Simulation summary

[r2SCAN+rVV10] Si–B–Ge–O glass (18 at.% Si, 11.3 at.% B, 6 at.% Ge and 64.8 at.% O) (remark: a learned potential made the glass; the cells have voids): harmonic specific heat at 100 K = 0.270 J/(g K), harmonic specific heat at 150 K = 0.403 J/(g K), harmonic specific heat at 200 K = 0.516 J/(g K), harmonic specific heat at 250 K = 0.613 J/(g K), harmonic specific heat at 300 K = 0.695 J/(g K), harmonic specific heat at 400 K = 0.824 J/(g K)
[r2SCAN+rVV10] SbTeSe glass (atomic ratio Sb:Te:Se = 10:75:15) (remark: a learned potential made the glass): harmonic specific heat at 500 K = 0.207 J/(g K), harmonic specific heat at 600 K = 0.207 J/(g K)
[r2SCAN+rVV10] PSe glass (atomic ratio P:Se = 14:86) (remark: a learned potential made the glass): harmonic specific heat at 100 K = 0.235 J/(g K), harmonic specific heat at 150 K = 0.278 J/(g K), harmonic specific heat at 200 K = 0.302 J/(g K), harmonic specific heat at 250 K = 0.315 J/(g K), harmonic specific heat at 300 K = 0.323 J/(g K), harmonic specific heat at 400 K = 0.332 J/(g K)
[r2SCAN+rVV10] Si–Sr–Al–B–O glass (27 at.% Si, 5 at.% Sr, 1.8 at.% Al, 1.8 at.% B and 64.4 at.% O) (remark: a learned potential made the glass): harmonic specific heat at 100 K = 0.261 J/(g K), harmonic specific heat at 150 K = 0.392 J/(g K), harmonic specific heat at 200 K = 0.501 J/(g K), harmonic specific heat at 250 K = 0.592 J/(g K), harmonic specific heat at 300 K = 0.668 J/(g K), harmonic specific heat at 400 K = 0.785 J/(g K)
[r2SCAN+rVV10] Al–Hf–O–N glass (23.3 at.% Al, 18.3 at.% Hf, 32.1 at.% O and 26.3 at.% N) (remark: a learned potential made the glass): harmonic specific heat at 500 K = 0.448 J/(g K), harmonic specific heat at 600 K = 0.468 J/(g K)
[r2SCAN+rVV10] amorphous Si78B22 oxynitride with 70% N (remark: a learned potential made the glass): harmonic specific heat at 500 K = 1.00 J/(g K), harmonic specific heat at 600 K = 1.08 J/(g K)
[r2SCAN+rVV10] Ta–Ba–Ti–W–O glass (16.3 at.% Ta, 6 at.% Ba, 5.3 at.% Ti, 3.8 at.% W and 68.7 at.% O) (remark: a learned potential made the glass): harmonic specific heat at 100 K = 0.148 J/(g K), harmonic specific heat at 150 K = 0.209 J/(g K), harmonic specific heat at 200 K = 0.257 J/(g K), harmonic specific heat at 250 K = 0.293 J/(g K), harmonic specific heat at 300 K = 0.320 J/(g K), harmonic specific heat at 400 K = 0.357 J/(g K)
[r2SCAN+rVV10] SiC9 glass (2.062 g/cm3) (remark: a learned potential made the glass): harmonic specific heat at 500 K = 1.19 J/(g K), harmonic specific heat at 600 K = 1.33 J/(g K)
[r2SCAN+rVV10] Si–Y–O–N glass (35.6 at.% Si, 5.8 at.% Y, 16.4 at.% O and 42.2 at.% N) (remark: a learned potential made the glass): harmonic specific heat at 500 K = 0.829 J/(g K), harmonic specific heat at 600 K = 0.885 J/(g K)
[DFT-r2SCAN] non-crystalline FeTaB (atomic ratio Fe:Ta:B = 71:8:21) (remark: a learned potential made the glass): harmonic specific heat at 100 K = 0.197 J/(g K), harmonic specific heat at 150 K = 0.276 J/(g K), harmonic specific heat at 200 K = 0.325 J/(g K), harmonic specific heat at 250 K = 0.355 J/(g K), harmonic specific heat at 300 K = 0.376 J/(g K), harmonic specific heat at 400 K = 0.400 J/(g K)
[r2SCAN+rVV10] Si–Hf–Y–O glass (16.2 at.% Si, 11.1 at.% Hf, 7.3 at.% Y and 65.5 at.% O) (remark: a learned potential made the glass): harmonic specific heat at 100 K = 0.167 J/(g K), harmonic specific heat at 150 K = 0.252 J/(g K), harmonic specific heat at 200 K = 0.319 J/(g K), harmonic specific heat at 250 K = 0.372 J/(g K), harmonic specific heat at 300 K = 0.413 J/(g K), harmonic specific heat at 400 K = 0.472 J/(g K)
[r2SCAN+rVV10] amorphous Si78B12Al10 oxide (remark: a learned potential made the glass; the cells have voids): harmonic specific heat at 100 K = 0.270 J/(g K), harmonic specific heat at 150 K = 0.422 J/(g K), harmonic specific heat at 200 K = 0.551 J/(g K), harmonic specific heat at 250 K = 0.660 J/(g K), harmonic specific heat at 300 K = 0.753 J/(g K), harmonic specific heat at 400 K = 0.896 J/(g K)
[r2SCAN+rVV10] amorphous Al56Si44 oxynitride with 5% N (remark: a learned potential made the glass): harmonic specific heat at 500 K = 0.993 J/(g K), harmonic specific heat at 600 K = 1.05 J/(g K)
[r2SCAN+rVV10] B–Mg–O–N glass (25.2 at.% B, 22.3 at.% Mg, 37.3 at.% O and 15.2 at.% N) (remark: a learned potential made the glass): harmonic specific heat at 500 K = 1.19 J/(g K), harmonic specific heat at 600 K = 1.27 J/(g K)
[DFT-r2SCAN] amorphous Zr29Y27Cu22Ti22 (remark: a learned potential made the glass): harmonic specific heat at 500 K = 0.328 J/(g K), harmonic specific heat at 600 K = 0.329 J/(g K)
[r2SCAN+rVV10] Ta–Ti–Pb–O glass (15.3 at.% Ta, 10.3 at.% Ti, 7.7 at.% Pb and 66.7 at.% O) (remark: a learned potential made the glass): harmonic specific heat at 100 K = 0.146 J/(g K), harmonic specific heat at 150 K = 0.208 J/(g K), harmonic specific heat at 200 K = 0.255 J/(g K), harmonic specific heat at 250 K = 0.291 J/(g K), harmonic specific heat at 300 K = 0.318 J/(g K), harmonic specific heat at 400 K = 0.353 J/(g K)
[r2SCAN+rVV10] Si–La–Al–O–N glass (32.6 at.% Si, 5.6 at.% La, 2 at.% Al, 26.3 at.% O and 33.5 at.% N) (remark: a learned potential made the glass): harmonic specific heat at 100 K = 0.182 J/(g K), harmonic specific heat at 150 K = 0.300 J/(g K), harmonic specific heat at 200 K = 0.404 J/(g K), harmonic specific heat at 250 K = 0.493 J/(g K), harmonic specific heat at 300 K = 0.567 J/(g K), harmonic specific heat at 400 K = 0.677 J/(g K)
[r2SCAN+rVV10] amorphous Sn69In19Ga12 oxide (remark: a learned potential made the glass): harmonic specific heat at 100 K = 0.160 J/(g K), harmonic specific heat at 150 K = 0.238 J/(g K), harmonic specific heat at 200 K = 0.299 J/(g K), harmonic specific heat at 250 K = 0.346 J/(g K), harmonic specific heat at 300 K = 0.380 J/(g K), harmonic specific heat at 400 K = 0.423 J/(g K)
[r2SCAN+rVV10] GeSbS glass (atomic ratio Ge:Sb:S = 49:15:36) (remark: a learned potential made the glass): harmonic specific heat at 100 K = 0.235 J/(g K), harmonic specific heat at 150 K = 0.294 J/(g K), harmonic specific heat at 200 K = 0.325 J/(g K), harmonic specific heat at 250 K = 0.343 J/(g K), harmonic specific heat at 300 K = 0.354 J/(g K), harmonic specific heat at 400 K = 0.365 J/(g K)
[r2SCAN+rVV10] amorphous Sn71Zr29 oxide (remark: a learned potential made the glass): harmonic specific heat at 500 K = 0.467 J/(g K), harmonic specific heat at 600 K = 0.483 J/(g K)
[r2SCAN+rVV10] InGeTe glass (atomic ratio In:Ge:Te = 20:17:63) (remark: a learned potential made the glass): harmonic specific heat at 500 K = 0.214 J/(g K), harmonic specific heat at 600 K = 0.214 J/(g K)
[r2SCAN+rVV10] AgSbSe glass (atomic ratio Ag:Sb:Se = 5:32:63) (remark: a learned potential made the glass): harmonic specific heat at 500 K = 0.262 J/(g K), harmonic specific heat at 600 K = 0.263 J/(g K)
[r2SCAN+rVV10] Si–Al–La–O glass (13.8 at.% Si, 13 at.% Al, 10.4 at.% La and 62.8 at.% O) (remark: a learned potential made the glass): harmonic specific heat at 100 K = 0.207 J/(g K), harmonic specific heat at 150 K = 0.313 J/(g K), harmonic specific heat at 200 K = 0.399 J/(g K), harmonic specific heat at 250 K = 0.469 J/(g K), harmonic specific heat at 300 K = 0.524 J/(g K), harmonic specific heat at 400 K = 0.603 J/(g K)
[r2SCAN+rVV10] GeAsTe glass (atomic ratio Ge:As:Te = 22:38:40) (remark: a learned potential made the glass): harmonic specific heat at 100 K = 0.192 J/(g K), harmonic specific heat at 150 K = 0.224 J/(g K), harmonic specific heat at 200 K = 0.239 J/(g K), harmonic specific heat at 250 K = 0.246 J/(g K), harmonic specific heat at 300 K = 0.251 J/(g K), harmonic specific heat at 400 K = 0.255 J/(g K)
[DFT-r2SCAN] amorphous Co80B10Si10 (remark: a learned potential made the glass; some cells are partly ordered): harmonic specific heat at 500 K = 0.465 J/(g K), harmonic specific heat at 600 K = 0.472 J/(g K)
[r2SCAN+rVV10] SiB2C17 glass (3.046 g/cm3) (remark: a learned potential made the glass): harmonic specific heat at 100 K = 0.0770 J/(g K), harmonic specific heat at 150 K = 0.203 J/(g K), harmonic specific heat at 200 K = 0.365 J/(g K), harmonic specific heat at 250 K = 0.540 J/(g K), harmonic specific heat at 300 K = 0.711 J/(g K), harmonic specific heat at 400 K = 1.01 J/(g K)
[r2SCAN+rVV10] Hf–Y–O glass (29.9 at.% Hf, 4.1 at.% Y and 66 at.% O) (remark: a learned potential made the glass): harmonic specific heat at 500 K = 0.330 J/(g K), harmonic specific heat at 600 K = 0.341 J/(g K)
[r2SCAN+rVV10] Si–Bi–Hf–O glass (17.8 at.% Si, 13.9 at.% Bi, 3.9 at.% Hf and 64.3 at.% O) (remark: a learned potential made the glass): harmonic specific heat at 100 K = 0.156 J/(g K), harmonic specific heat at 150 K = 0.219 J/(g K), harmonic specific heat at 200 K = 0.269 J/(g K), harmonic specific heat at 250 K = 0.308 J/(g K), harmonic specific heat at 300 K = 0.339 J/(g K), harmonic specific heat at 400 K = 0.384 J/(g K)
[r2SCAN+rVV10] Zn–Sn–O glass (23.5 at.% Zn, 17.7 at.% Sn and 58.8 at.% O) (remark: a learned potential made the glass): harmonic specific heat at 100 K = 0.190 J/(g K), harmonic specific heat at 150 K = 0.276 J/(g K), harmonic specific heat at 200 K = 0.342 J/(g K), harmonic specific heat at 250 K = 0.390 J/(g K), harmonic specific heat at 300 K = 0.425 J/(g K), harmonic specific heat at 400 K = 0.469 J/(g K)
[DFT-r2SCAN] non-crystalline CoTaCr (atomic ratio Co:Ta:Cr = 77:15:8) (remark: a learned potential made the glass; some cells are partly ordered): harmonic specific heat at 100 K = 0.187 J/(g K), harmonic specific heat at 150 K = 0.247 J/(g K), harmonic specific heat at 200 K = 0.276 J/(g K), harmonic specific heat at 250 K = 0.292 J/(g K), harmonic specific heat at 300 K = 0.302 J/(g K), harmonic specific heat at 400 K = 0.312 J/(g K)
[r2SCAN+rVV10] SiB0.124 glass (2.244 g/cm3) (remark: a learned potential made the glass): harmonic specific heat at 500 K = 0.869 J/(g K), harmonic specific heat at 600 K = 0.893 J/(g K)
[DFT-r2SCAN] Co-Zr-B-Fe metallic glass (17 at.% Zr, 12 at.% B and 7 at.% Fe, balance Co) (remark: a learned potential made the glass): harmonic specific heat at 500 K = 0.409 J/(g K), harmonic specific heat at 600 K = 0.414 J/(g K)